DFT results

Cr₂FeO₈Sr [P3̄m1], -1% uniaxial strain along [11-20]
functional: LDA
magnetization M: 0.33 μ_B/atom

F₃NO₄Sn₃ [R3]
functional: r²SCAN
E_f: -1.39 eV/atom

As₂Ca₃PS₃Y₃ [Cm]
functional: PBEsol
remark: doubtful: the gap is so narrow that the bands may be inverted
directionally averaged hole effective mass (harmonic mean): 0.364 m₀

AlIr₃ [I4/mcm]
functional: r²SCAN
cell parameter a: 5.246 Å
unit-cell parameter c: 8.190 Å
crystal density: 17.79 g/cm3
average distance from each atom to its closest neighbor: 2.536 Å
shortest Al nearest-neighbour distance: 2.507 Å
distance from aluminum to the furthest atom in its first coordination sphere: 2.623 Å

Y2Co6Al3B [P-6m2]
functional: HSE06
remark: doubtful
magnetization M: 0.71 μ_B/atom

AuGeRh₂ [Fm3̄m]
functional: PBEsol
E_f: -0.14 eV/atom

AuIn₂Ni₃ [P6/mmm]
functional: PBEsol
bulk modulus: 129 GPa

AgC₄N₃ [Ima2], +0.8% biaxial strain in the (010) plane
functional: rev-vdW-DF2
remark: doubtful
electron effective mass m*: 4.20 m₀

IKNiO₆ [P312], +2.4% uniaxial strain along [0001], other dimensions held
functional: PBEsol
median energy of optical transitions: 3.367 eV
E_strain: 0.936 meV atom⁻¹
σ (uniaxial, tension positive): 1.270 GPa

GaNi₂V [P4/mmm]
functional: PBEsol
E_f: -0.30 eV/atom

Ag₂Al₃Cu [P4/mmm]
functional: vdW-DF3-opt1
near-Fermi-level density of states (DOS, window half-width ≈ 0.2 eV): 0.366 states/eV per atom

Pd₃Se₆SnTe₂ [P1]
functional: PBEsol
atomic volume: 21.5 A^3/atom